DFT results

Task: estimate the LAK on r²SCAN geometries result for a Zn atom (bonded to 4 O; 3.96 Å from the defect) at an O vacancy holding one H (charge +1; as H on metal; the missing O was bonded to 1 In, 1 Ga and 1 Zn; nearest metals Ga at 2.0 Å, Zn at 2.0 Å, In at 2.5 Å, Zn at 3.2 Å and In at 3.4 Å) in InGaZnO4 with an amorphous structure (remark: such values missed their lab check; a learned potential made the glass; the sign means little, as η is near 1).
Answer: C_Q(⁶⁷Zn) -20.9 MHz